{"formula": "Hf3TaNb2C6(0 1 0) slab", "sg": "No. 12", "case": "14.4 Å thin film", "xc": "HSE12s", "remark": "doubtful: it includes the strain energy of another functional's geometry", "surface energy [J/m2]": 3.65}
{"formula": "CaRuAsF(1 0 0) slab", "sg": "No. 129", "case": "4.0 Å thin film", "xc": "vdW-DF", "remark": "doubtful: it includes the strain energy of another functional's geometry", "surface energy [J/m2]": 1.11}
{"formula": "cobalt monogermanide(0 0 1) slab", "sg": "No. 62", "case": "9.1 Å thin film", "xc": "HSE06", "remark": "doubtful: it includes the strain energy of another functional's geometry", "surface energy [J/m2]": 2.03}
{"formula": "CaRhN(1 1 0) slab", "sg": "No. 123", "case": "12.6 Å thin film", "xc": "N12", "remark": "doubtful: it includes the strain energy of another functional's geometry", "surface energy [J/m2]": 0.76}
{"formula": "SrPtZn", "sg": "P4/nmm", "case": "(100) surface, 4.3 Å film", "xc": "PBEsol", "surface energy [J/m2]": 0.84}
{"formula": "oP10-iron tetraboride(0 0 1) slab", "case": "6.0 Å thin film", "xc": "PBEsol", "surface energy [J/m2]": 2.86}
{"formula": "Ag2Zn8Ga(0 0 1) slab", "sg": "No. 12", "case": "6.3 Å thin film", "xc": "HSE06", "remark": "doubtful: it includes the strain energy of another functional's geometry", "surface energy [J/m2]": 0.92}
{"formula": "Ni3Fe(11-20) slab", "sg": "No. 166", "case": "7.4 Å thin film", "xc": "HSE06", "remark": "doubtful: it includes the strain energy of another functional's geometry", "surface energy [J/m2]": 1.64}
{"formula": "CdHg2Zn2Se5(1 0 0) slab", "sg": "No. 44", "case": "4.2 Å thin film", "xc": "PET-OMAD-S (machine-learned potential)", "surface energy [J/m2]": 0.24}
{"formula": "LaScGa2", "sg": "Fm-3m", "case": "(110) surface, 12.5 Å film", "xc": "r2SCAN", "surface energy [J/m2]": 1.01}
{"formula": "Hf2FeIn(1 1 0) slab", "sg": "No. 123", "case": "10.7 Å thin film", "xc": "WC", "remark": "doubtful: it includes the strain energy of another functional's geometry", "surface energy [J/m2]": 1.64}
{"formula": "ScAu2Si", "sg": "Cmcm", "case": "(110) surface, 11.1 Å film", "xc": "HISS", "remark": "doubtful: it includes the strain energy of another functional's geometry", "surface energy [J/m2]": 1.58}
{"formula": "LiGeBiTe3", "sg": "P3m1", "case": "(11-20) surface, 4.3 Å film", "xc": "r2SCAN", "surface energy [J/m2]": 0.18}
{"formula": "MgCdZn2Se4", "sg": "Cm", "case": "(010) surface, 4.1 Å film", "xc": "r2SCAN", "surface energy [J/m2]": 0.35}
{"formula": "La6RhSn2(10-10) slab", "sg": "No. 189", "case": "7.3 Å thin film", "xc": "HSE06", "remark": "doubtful: it includes the strain energy of another functional's geometry", "surface energy [J/m2]": 0.85}
{"formula": "Bi2SeO6(1 1 0) slab", "sg": "No. 68", "case": "5.3 Å thin film", "xc": "r2SCAN+D3(BJ)-ATM", "surface energy [J/m2]": 0.36}
{"formula": "Ti3W2Zn(1 1 0) slab", "sg": "No. 123", "case": "9.0 Å thin film", "xc": "r2SCAN+SOC", "remark": "doubtful: it includes the strain energy of another functional's geometry", "surface energy [J/m2]": 2.40}
{"formula": "rubidium hexafluorobromate(11-20) slab", "sg": "No. 166", "case": "11.7 Å thin film", "xc": "HSE06", "surface energy [J/m2]": 0.06}
{"formula": "YCuO3", "sg": "Pnma", "case": "(100) surface, 9.3 Å film", "xc": "PBEsol", "surface energy [J/m2]": 1.09}
{"formula": "CaYRh4Sn2", "sg": "P-6m2", "case": "(11-20) surface, 4.4 Å film", "xc": "HSE12", "remark": "doubtful: it includes the strain energy of another functional's geometry", "surface energy [J/m2]": 1.36}
{"formula": "Cr4Al(1 1 0) slab", "sg": "No. 87", "case": "9.0 Å thin film", "xc": "PET-OMat-S (machine-learned potential)", "surface energy [J/m2]": 3.28}
{"formula": "Pt2Pd4In", "sg": "C2/m", "case": "(100) surface, 8.6 Å film", "xc": "HSE06", "remark": "doubtful: it includes the strain energy of another functional's geometry", "surface energy [J/m2]": 1.79}
{"formula": "dinickel boride(0 1 0) slab", "sg": "No. 62", "case": "9.6 Å thin film", "xc": "PET-OMat-S (machine-learned potential)", "surface energy [J/m2]": 2.33}
{"formula": "Ca2MgAsSb(1 0 0) slab", "sg": "No. 36", "case": "4.4 Å thin film", "xc": "PET-OMat-S (machine-learned potential)", "surface energy [J/m2]": 0.64}
{"formula": "V4W5(0 1 0) slab", "sg": "No. 12", "case": "8.6 Å thin film", "xc": "r2SCAN", "surface energy [J/m2]": 3.21}
{"formula": "potassium hexafluoronickelate(IV)", "sg": "No. 225", "case": "(1 1 0) surface, 11.4 Å thin film", "xc": "PBEsol+U", "surface energy [J/m2]": 0.25}
{"formula": "Al2GeSe", "sg": "I-42d", "case": "(110) surface, 10.1 Å film", "xc": "PET-OMAD-S+D3(BJ) (machine-learned potential)", "surface energy [J/m2]": 0.90}
{"formula": "Hf6AuAs2(10-10) slab", "sg": "No. 189", "case": "19.3 Å thin film", "xc": "r2SCAN", "surface energy [J/m2]": 1.74}
{"formula": "Au5Sn4(1 0 1) slab", "sg": "No. 87", "case": "11.3 Å thin film", "xc": "BEEF-vdW", "remark": "doubtful: it includes the strain energy of another functional's geometry", "surface energy [J/m2]": 0.33}
{"formula": "MoPt2(1 1 0) slab", "sg": "No. 71", "case": "9.0 Å thin film", "xc": "PET-OMat-S (machine-learned potential)", "surface energy [J/m2]": 1.86}
{"formula": "Ta2NbSiC4", "sg": "P3m1", "case": "(11-20) surface, 8.2 Å film", "xc": "SOGGA", "remark": "doubtful: it includes the strain energy of another functional's geometry", "surface energy [J/m2]": 2.17}
{"formula": "Y4ZnGa3(1 0 0) slab", "sg": "No. 44", "case": "6.0 Å thin film", "xc": "PET-OMAD-S (machine-learned potential)", "surface energy [J/m2]": 1.13}